DFT results

N<sub>2</sub>H<sub>4</sub> adsorbed at the hydroxylated (111) facet of bixbyite-structured In<sub>2</sub>O<sub>3</sub> bearing 3.4 bridging OH groups per nm², coverage 0.56 per nm², intact by r²SCAN+rVV10 => closest bonding distance of adsorbate N to surface In 2.41 Å, smallest H-acceptor separation among adsorbate-donated N-H···O hydrogen bonds 1.85 Å, maximum adsorption-induced N–H bond length change 0.021 Å, largest change in nitrogen-nitrogen bond length on adsorption 0.012 Å